Calculated properties

Crystal & Case & Method & Remark & Stable charge across the gap of Ge [e] \\
\hline
an O vacancy near the interface of SiO2 on Ge(001) & 0.7 Å into the amorphous SiO2 from interface 2, at a site bonded to 1 Ge + 1 Si & HSE06 & one site in one model; shallow levels aren't counted & 0.00 \\